Calculated properties

Task: estimate the binary-encounter-Bethe (BEB) theory on G0W0 levels//ωB97X-D3(BJ) result for gaseous GeH3(SiH3) (name: (silyl)germane) (remark: not checked against measurements).
Answer: total electron-impact ionization cross section at 100 eV 8.77 Å², total electron-impact ionization cross section at 200 eV 6.37 Å², total electron-impact ionization cross section at 500 eV 3.49 Å² and total electron-impact ionization cross section at 1000 eV 2.05 Å²

Q: What does binary-encounter-Bethe (BEB) theory on G0W0 levels//ωB97X-D3(BJ) give for gaseous ReF4 (name: rhenium tetrafluoride) (remark: not checked against measurements)?
A: The total electron-impact ionization cross section at 100 eV is 9.33 Å², the total electron-impact ionization cross section at 200 eV is 8.50 Å², the total electron-impact ionization cross section at 500 eV is 5.60 Å² and the total electron-impact ionization cross section at 1000 eV is 3.56 Å².